When FeNi3 in I4/mmm, tetragonal is calculated with PBEsol+DMFT (remark: not the ground state), the largest persistent d-electron local moment in the paramagnet is 2.399 μB and the max. d-shell μ_inst is 2.668 μB.
We ran PBEsol+DMFT on cobalt distannide in I4/mcm, tetragonal (+2% axial strain in the [100] direction) and found that its largest persistent d-electron local moment in the paramagnet is 0.189 μB, its max. d-shell μ_inst is 1.401 μB and its quasiparticle mass enhancement is 1.373.